Calculated properties

DFT-r2SCAN run on In-Ga-Zn oxide (amorphous, 2:1:2 metal atomic ratio), O atom (bonded to 3 In; 3.06 Å from the defect) at an O vacancy (charge 0; the missing O was bonded to 3 In and 1 Ga; nearest metals Ga at 1.6 Å, In at 1.9 Å, In at 2.4 Å, In at 2.4 Å and Ga at 3.5 Å) (remark: such values missed their lab check; a learned potential made the glass) finished: ¹⁷O C_Q = 5.51 MHz, asymmetry parameter of the nuclear quadrupole interaction = 0.78
ωB97M-V//r²SCAN+rVV10 run on SiOCH model surface of methylated a-SiO2 (2.8 Si-CH3/nm², 1.4 OH/nm²), bis(ethylbenzene)molybdenum adsorbed, 1.45 nm² supercell (remark: not checked against measurements; one patch of a glass that a learned potential made; the slab may have a lower form) finished: energy of molecular adsorption, with negative values meaning bound = -0.99 eV
PBE0-D3(BJ)//ωB97X-D3(BJ) run on gas-phase dissociative electron attachment e⁻ + ZrCl2(NEtMe) → ZrCl(NEtMe) + Cl⁻ (remark: not checked against measurements; a ground state's spin is unsure) finished: 0 K thermochemical threshold energy = 1.82 eV
RPBE on rescaled r²SCAN geometries run on ruthenium aluminide (RuAl) (Pm-3m), substrate-free layer, 2.95 nm thick, parallel to the (110) plane, 14 atomic layers thick, top surface covered by an ordered oxygen overlayer at 7.9 atoms nm⁻², T = 300 K, current ∥ [1-10] (remark: not checked against measurements; functionals differ widely on its moments) finished: conductance per unit width in the ballistic limit (Fermi energy shifted by -0.2 eV) = 35.2 G₀/nm, conductance per unit width in the ballistic limit (Fermi energy shifted by -0.1 eV) = 33.0 G₀/nm, conductance per unit width in the ballistic limit (Fermi energy shifted by +0.1 eV) = 29.3 G₀/nm, conductance per unit width in the ballistic limit (Fermi energy shifted by +0.2 eV) = 25.8 G₀/nm
r²SCAN+rVV10 run on bare silicon (001) wafer surface, 2×1 reconstructed, reaction PH3(g) → PH2* + H* (dissociative adsorption; PH2 goes to the Si atom and H to the P atom) at the two atoms of one dimer (bare Si and bare P), 2.36 nm² surface cell (remark: this method missed its lab check on barriers; a lower path may exist) finished: ΔETS with reactants at infinite separation as reference = -0.12 eV, activation energy of the reverse reaction = 1.37 eV
ωB97X-D3(BJ) run on gaseous Si(NH2)3, name: triamidosilicon finished: centre-to-ligand Si–N distance = 1.729 Å, angle N-Si-N = 108 deg
ωB97M-V//ωB97X-D3(BJ) run on dissociation of SeO⁺ in vacuum into a neutral selenium atom and a singly charged oxygen cation (remark: not checked against measurements) finished: dissociation energy at 0 K = 8.08 eV
HSE06 on r²SCAN geometries run on In-Ga-Zn oxide (amorphous, 5:1:6 metal atomic ratio), O atom (bonded to 1 In and 3 Zn; 3.04 Å from the defect) at an O vacancy holding two H (charge +2; as one H on metal and a hydroxyl; the missing O was bonded to 1 In, 1 Ga and 1 Zn; nearest metals Zn at 1.7 Å, Ga at 2.0 Å, In at 2.8 Å, Zn at 3.3 Å and Zn at 3.3 Å) (remark: such values missed their lab check; a learned potential made the glass) finished: ¹⁷O C_Q = 1.33 MHz
HSE06 (partly with r²SCAN force constants) + T-matrix and Boltzmann transport run on 4H-SiC (P63mc), Co on Si's site, 4H polytype, hexagonal (h) Si site, charge -2, 3 unpaired electrons, no free-carrier scattering, averaged over directions (remark: the same calculation in r2SCAN missed its lab check on dopants that give free carriers; the defect's scattering is probably a little low; leaves out scattering by the defect's spin or reorientation; from a small supercell, whose images affect the defect strongly) finished: concentration of defects at which the phonon thermal conductivity at 300 K falls by 10% = 3.7e+18 per cm³, concentration of defects at which the phonon thermal conductivity at 300 K falls by 50% = 8.4e+19 per cm³
B2GP-PLYP-D3(BJ)//ωB97X-D3(BJ) run on the gas-phase ion-pair formation e⁻ + GeF(NH2) → Ge(NH2)⁺ + F⁻ + e⁻ (remark: not checked against measurements) finished: 0 K thermochemical threshold energy = 8.94 eV
ωB97M-V//ωB97X-D3(BJ) run on gaseous Ge(NHMe)(NEtMe), name: (ethylmethylamido)(methylamido)germanium finished: nitrogen 2p content of the orbital vacated by vertical electron removal = 78 %, hydrogen 1s content of the orbital vacated by vertical electron removal = 12 %, carbon 2p content of the orbital vacated by vertical electron removal = 6 %, root-mean-square orbital radius r_rms of the electron removed by vertical ionization = 1.9 Å
r²SCAN ΔSCF on r²SCAN+rVV10 geometries run on bare Ru(0001), C atom (in C8H24N4Ta; bonded to 3 H and N; one of 8 alike) of reacted Ta(NMe2)5 (split into C8H24N4Ta (on Ru) and C2H6N (on Ru)), coverage 0.99 per nm² (remark: not checked against measurements; other products may be lower) finished: ΔBE(C 1s) vs. C bonded to 3 H and N in Ta(NMe2)5(g), after adding the work function Φ of the adsorbate-free surface = 0.17 eV, initial-state part of the C 1s shift (relative to C bonded to 3 H and N in gaseous Ta(NMe2)5, after adding the adsorbate-free surface's work function) = 2.21 eV, final-state (screening) part of the C 1s shift (relative to C bonded to 3 H and N in gaseous Ta(NMe2)5, after adding the adsorbate-free surface's work function) = -2.04 eV